Calculated properties

pseudomorphic double layer of silver on the (0001) surface of ruthenium by r²SCAN+rVV10 (remark: the added element's arrangement is assumed) => first moment of the d-projected DOS of top-layer Ag, relative to the Fermi level -4.66 eV